Calculated properties

compound; symmetry; theory; volume per atom [Å3/atom]
Sr4Zn3In; I4/mmm; r2SCAN meta-GGA; 31
La3Cu2Ga4; Cm; r2SCAN meta-GGA; 22
CsLiSrCl4; P2_1/m; r2SCAN+rVV10; 29
CaCuZn3; Cmcm; r2SCAN meta-GGA; 18
PrPt4B; P6/mmm; r2SCAN meta-GGA; 17
C38H28N2O8; P-1; r2SCAN+rVV10; 10
LaScPd2Si2; P-3m1; r2SCAN meta-GGA; 19
AgAuIn2S4; I-42m; r2SCAN+rVV10; 24